First-principles data

Ac2Br2Si (P-3m1), sheet, 2 monolayers
functional: rVV10
ionisation energy: 4.77 eV

BaCa2Br6 (P-31m), (11-20) surface, 3.7 Å film
functional: PBEsol
ionisation energy: 6.75 eV

HfSe4Sn (P21/m), sheet, 2 monolayers
functional: rev-vdW-DF2
ionisation energy: 5.99 eV

MgRuO4 (P21/c), (001) surface, 5.0 Å film
functional: MS0
ionisation energy: 5.69 eV

Ga4SiO8 (C2/m), (110) surface, 8.5 Å film
functional: r²SCAN
ionisation energy: 7.67 eV

Hf3Pt2Se10 (C2/m), sheet, 1L
functional: rVV10
ionisation energy: 5.47 eV

CaO3Sn, (110) film, ≈12-Å-thick layer with the outermost Ca substituted by Ba, indices in the ordered crystal's lattice basis
functional: PBEsol
remark: doubtful: the cells may differ in a second way, such as a distortion that only some of them made, so their differences needn't come from the stated change
ionisation energy: 4.50 eV

ordered InP0.75As0.25 (P3m1), (11-20) facet, 6.3 Å thick film
functional: HSE06
ionisation energy: 5.81 eV

Mg3Pb4Se7 (C2/m), (110) facet, 8.0 Å thick film
functional: vdW-DF2
ionisation energy: 5.08 eV

AlGa2InO6 (C2/c), (001) facet, 10.4 Å thick film
functional: sX-LDA
ionisation energy: 7.97 eV

Ag2S (P212121), (001) facet, 7.1 Å thick film
functional: r²SCAN
ionisation energy: 5.30 eV

Cd3MgS3Se (Cm), (010) facet, 4.1 Å thick film
functional: PBEsol
ionisation energy: 6.11 eV

scheelite-type O4ScV, (001) facet, 7.9 Å thick film
functional: PBEsol
ionisation energy: 7.78 eV

AuLaO (P4/nmm), (101) facet, 3.5 Å thick film
functional: r²SCAN
ionisation energy: 3.89 eV

B2C8HgN8 (P-3m1), sheet, 2 monolayers
functional: r²SCAN+D3(BJ)
ionisation energy: 9.99 eV

ordered Ge0.25Si0.75 (I-42d), (110) facet, H-terminated 15.5 Å slab
functional: HSE06
ionisation energy: 4.88 eV